Computed values

tetragonal SrHI in P4/nmm, tetragonal by r2SCAN+U, at the ground state's structure => estimated energy gap from the Eu²⁺ 5d level to the bottom of the conduction band 0.89 eV
rhombohedral Y₂W₃O₁₂ in R32, rhombohedral by r2SCAN => E_form -2.83 eV/atom [expt.: Y2W3O12 (Pbcn): formation enthalpy -4740 kJ/mol]
BaZn2F6 in C2/m by r2SCAN => magnetic moment 0.00 μB/atom
HfSiAs in Pnma by r2SCAN => average volume per atom 17.7 Å³/atom
PbFCl-type CaBrF by DD-r2SCANH with spin-orbit coupling => Eg^dir − Eg (DD-r2SCANH) 0.00 eV
ScIrSb in F-43m, (110) surface by RPBE (remark: on (110), nearest to Ir) => dissociative chemisorption energy of CH₄ with fragments on neighbouring sites at the RPBE level 0.22 eV
Si: silicon with 3 N added, in charge state +1, structure baadb1 by r2SCAN => energy relative to the initial configuration -0.85 eV
ZnSe grown in a hydrogen ambient (10^0 bar, 1000 °C, anion share 0.55) with Li at a doping level of 10^15.5 cm⁻³ and given a post-growth anneal at 450 °C by VASP (PBEsol) => decimal logarithm of the hole number density per cubic centimetre 16.90, log₁₀(compensating charge density/cm⁻³) 13.38, log₁₀ solid solubility (cm⁻³) 20.82, supersaturation Δμ -1.45 eV